Compound & Symmetry & System & Method & Remark & m_e* [m_0] & experimental value \\
\hline
Na2H2SbCl & Pm, monoclinic & at 4 GPa & GLLB-SC & - & 0.18 & - \\
LiNbO3-type MnTiO3 & - & - & GGA-PBE & doubtful & 2.54 & - \\
Pb2ZrTiO6 & Amm2 & - & DFT-LDA & doubtful & 0.45 & - \\
ordered GeS0.25Se0.5Te0.25 & Pm, monoclinic & +1.5% uniaxial strain along [001] & GGA-PBEsol & - & 0.24 & - \\
ordered Hf0.5Ti0.5O2 & Pmn21, orthorhombic & at 2 GPa & GGA-PBE & doubtful & 1.66 & - \\
AlF3 & Pm-3m, cubic & +2% biaxial strain in the (001) plane, other dimensions held & WC & - & 0.58 & - \\
SiO2 & Imma, orthorhombic & -0.8% biaxial strain in the (100) plane & revPBE+D3(BJ) & - & 0.62 & SiO2 (amorphous): electron mass 0.5 m_e (film, tunnelling effective mass, thermally grown thin oxide, Fowler-Nordheim tunnelling) \\
InAl2GaPAs3 & Pm & +1% biaxial strain in the (001) plane & MS2 & doubtful & 0.18 & - \\
CoSbS & P213, cubic & -2.4% biaxial strain in the (001) plane, other dimensions held & GGA-PBEsol & - & 4.67 & - \\
ordered Ba0.5Sr0.5TiO3 & Fm-3m, cubic & -0.75% uniaxial strain along [111] & GGA-PBEsol & - & 0.56 & - \\
BaFe2HfO6 & R3 & - & GGA-PBE & doubtful & 6.82 & - \\
CdPTe3 & C2/m, monoclinic & - & PBEsol+D3(BJ) & doubtful: the gap is so narrow that the bands may be inverted & 0.33 & - \\
HgGaO2 & Cmmm, orthorhombic & - & GGA-PBE & - & 0.33 & - \\
AlLuO3 & P-3m1, trigonal & - & GGA-PBE & - & 0.37 & - \\
CdZn3S4 & P3m1 & - & PW91 & - & 0.16 & - \\
NiSnNb2O8 & C2/m & -1% biaxial strain in the (001) plane & PBE+U & - & 1.76 & - \\
SnSeO4 & Pnma, orthorhombic & - & GGA-PBE & - & 0.89 & - \\
ZrSSe & - & atomically thin sheet & DFT-LDA & - & 0.38 & - \\
Sr2MgWO6 & I4/m & -1.2% biaxial strain in the (001) plane & GLLB-SC & doubtful & 1.78 & - \\
Li2BaTa2O7 & I4/mmm & -1.5% uniaxial strain along [110] & SCAN & - & 0.44 & - \\
Cd2HgZn3Te6 & P3m1 & - & PBE+D3(BJ) & - & 0.05 & - \\
Y2Sc2GaN5 & R3m, rhombohedral & -3% biaxial strain in the (0001) plane & MS2 & - & 0.28 & - \\
GaAl5P2Sb4 & Cm, monoclinic & - & GGA-PBEsol & - & 0.26 & - \\
ZrO2 & C2/m, monoclinic & - & r²SCAN & - & 2.25 & - \\